Computed values

crystal, system, theory, average Cu–Cu bond distance to the substrate before the kick [Å], mean d_O-Cu to the surface prior to the kick [Å], initial Cu-O bond length within the group [Å], sum of Bader charges over the group's atoms prior to recoil [e], q_Bader of the kicked Cu (before the kick) [e], mean Bader charge ⟨q_Cu⟩ of its bonding partners before the recoil [e]
"initially bare Cu(111), then modified (added O: 1.5 per nm²)", "recoil ejection of CuO from the surface, kick along the outward normal to the group CuO as a whole with ligands that it shared with its neighbours, which has 9 Cu-Cu and 2 O-Cu bonds to the surface and whose Cu lies 1.09 Å below the highest atom, 0.66 nm² cell at 0 K", DFT (r2SCAN), 2.56, 1.88, 1.88, -0.75, 0.24, 0.06